Computed values

[DD-PBE0 on HSE06 geometries] 4H-SiC (#186), vacancy–Sc defect pair (VC–ScSi), 4H polytype, C(h) and Si(k) sites, q = -2, S = 1/2, symmetry ~Cs: net spin on all the C atoms = 0.25 electrons, net spin on all the Sc atoms = 0.21 electrons, net spin on all the Si atoms = 0.54 electrons